DFT results

Ni(111) (clean surface), ordered monolayer of the thiol C6HF5S (R-SH → RS* + ½ H2, R = pentafluorophenyl) by r2SCAN+rVV10 on rev-vdW-DF2 geometries (remark: not checked against measurements; a small difference, which magnifies errors) -> reaction energy per added molecule (on going from 3.21 to 3.85 per nm², negative if favourable) -1.9 eV
β-N4Si3, phosphorus incorporated on the silicon sublattice (P_Si), charge -3, P relaxed off the site, like an interstitial beside a vacancy, no free-carrier scattering, 1e20 defects/cm³ by HSE06 (partly with r2SCAN force constants) + T-matrix and Boltzmann transport (remark: the same calculation in r2SCAN missed its lab check on dopants that give free carriers; the defect's scattering is probably a little low; may not be converged in the phonon mesh; this method makes the pure crystal's conductivity far too high) -> lattice thermal conductivity at 300 K (perpendicular to c) 69.2 W/(m K), lattice thermal conductivity at 300 K (along c) 110 W/(m K)
Ga2O3 in the amorphous state, Ga atom (bonded to 5 O; 3.51 Å from the defect) at interstitial H (charge +1; as a hydroxyl; nearest metals Ga at 2.4 Å, Ga at 2.5 Å, Ga at 2.7 Å, Ga at 3.0 Å and Ga at 3.5 Å) by r2SCAN (remark: not checked against measurements; a learned potential made the glass; includes a lasting rearrangement of the glass; without the cell's charged background, about 0.2 eV higher per unit of positive charge; with the core hole its sign may differ) -> initial-state Ga 1s binding-energy shift (relative to its element's mean in the defect-free film) -0.06 eV, initial-state Ga 1s binding-energy shift (relative to the same atom without the defect) -0.03 eV
amorphous In-Ga-Zn-O (In:Ga:Zn = 2:1:2), Ga atom (bonded to 5 O; 3.90 Å from the defect) at an O vacancy holding two H (charge +2; as one H on metal and a hydroxyl; the missing O was bonded to 2 In and 1 Zn; nearest metals In at 1.8 Å, Zn at 2.5 Å, Zn at 2.7 Å, In at 2.8 Å and Zn at 3.2 Å) by LAK on r2SCAN geometries (remark: such values missed their lab check; a learned potential made the glass; the structure isn't a minimum in HSE06; includes a lasting rearrangement of the glass) -> quadrupole coupling C_Q of ⁷¹Ga -17.5 MHz
a bilayer of SnSSe (Se-Sn-S from the bottom) on ZrS2 in AbC AbC stacking, sites lettered from the bottom, anions in capitals, strained to a common lattice by rev-vdW-DF2 (remark: not checked against measurements) -> valence band maximum relative to the vacuum above -6.360 eV, conduction band minimum relative to the vacuum above -5.805 eV
SiF3-Si(SiH3)2GeH3/H2O etch reaction (SiGe cluster model, Si-Si bond breaking, aqueous), 3 further explicit waters, in pure water, associative path by LC-ωPBE-D3(BJ)/SMD//B3LYP-D4 (remark: this method missed its lab check) -> Gibbs energy barrier at 25 °C (largest rise from the reactants or any minimum reached first) 91.8 kJ/mol, log10 of the Eyring rate per bond in s⁻¹ (25 °C, in pure water) -3.3
amorphous InGaZnO4 generated with a cooling rate of 3 K/ps, O atom (neighbours Ga at 1.95 Å (which has 4 O), Ga at 2.00 Å (4 O), In at 2.07 Å (4 O), Zn at 2.11 Å (5 O); 2.44 Å from the defect) at an O vacancy (charge +2; the missing O was bonded to 2 In, 1 Ga and 1 Zn; nearest metals Zn at 2.0 Å, In at 2.4 Å, Ga at 2.6 Å, In at 2.8 Å and Zn at 3.2 Å), 1 eV broadening, energy scale calibrated to ZnO's measured peak by r2SCAN with half a core hole (remark: not checked against measurements; a learned potential made the glass) -> peak cross-section of the O K-edge absorption (1st of 4 peaks) 0.69 Mb, peak cross-section of the O K-edge absorption (2nd of 4 peaks) 1.18 Mb, peak cross-section of the O K-edge absorption (3rd of 4 peaks) 1.01 Mb, peak cross-section of the O K-edge absorption (4th of 4 peaks) 0.66 Mb
Ru in P63/mmc, hexagonal, periodically ordered alloy containing 1 Se_Ru per 16 Ru lattice sites, neutral Ru15Se cell of symmetry Pm, in tension along [0001], other stresses relaxed by r2SCAN (remark: run without spin, though a magnetic state lies lower at the highest stress; the cell distorts with no load, and only one orientation of that was followed) -> distance between the Ru-Ru neighbours that the load stretches most (at 10% tensile strain) 3.128 Å, distance between the Ru-Ru neighbours that the load stretches most (at 11.2% tensile strain) 3.177 Å, distance between the Ru-Ru neighbours that the load stretches most (at 12.5% tensile strain) 3.226 Å
Ti(0001) (clean surface), ordered monolayer of the phosphonic acid C18H39O3P (R-PO(OH)2 → RPO3H* + ½ H2, R = octadecyl) by r2SCAN+rVV10 on rev-vdW-DF2 geometries (remark: not checked against measurements; r2SCAN+rVV10's magnetism here may be an artefact; a small difference, which magnifies errors; at one density or more, without spin, though the layer may be magnetic; at one density or more, a packing that reacted further is lower, so the layer may not last) -> reaction energy per added molecule (on going from 3.85 to 4.49 per nm², negative if favourable) -7.4 eV
a-HfO2/a-InGaZnO4 stack, Ga atom (bonded to 4 O at 1.93 to 2.12 Å; 1.5 Å from the defect's centre; 1.8 Å into the amorphous InGaZnO4 from the interface) at an O vacancy (charge 0; 0.9 Å into the amorphous InGaZnO4 from the interface) in a stack by PBEsol ΔSCF on HSE06 geometries (remark: atoms' shifts narrowly missed their lab check; one small model of the interface) -> core-level Ga 2p binding-energy shift (relative to the mean line inside the amorphous InGaZnO4 without the defect) -0.50 eV, initial-state part of the Ga 2p shift (relative to the mean line inside the amorphous InGaZnO4 without the defect) 0.22 eV, final-state (screening) part of the Ga 2p shift (relative to the mean line inside the amorphous InGaZnO4 without the defect) -0.72 eV
ordered Hf0.5Zr0.5O2 in Pc, monoclinic, scandium incorporated on the hafnium sublattice next to nitrogen incorporated on the oxygen sublattice (Sc_Hf–N_O), an ordered alloy, in its lowest form at each charge by r2SCAN (remark: its two charges lie on unlike sites or axes; not checked against measurements) -> transition level above valence band (+2/+1) 1.07 eV, pressure coefficient of the transition level's height above the valence band (+2/+1) 4 meV/GPa, pressure coefficient of the transition level's depth below the conduction band (+2/+1) 9 meV/GPa
wurtzite OZn in P63mc, hexagonal, sulfur incorporated on the oxygen sublattice next to silver incorporated on the zinc sublattice (S_O–Ag_Zn), charge 0, spin 1/2, about C3v symmetry by DD-PBE0 on HSE06 geometries -> net spin on all the Ag atoms 0.35 electrons, net spin on all the O atoms 0.30 electrons, net spin on all the S atoms 0.32 electrons, net spin on all the Zn atoms 0.03 electrons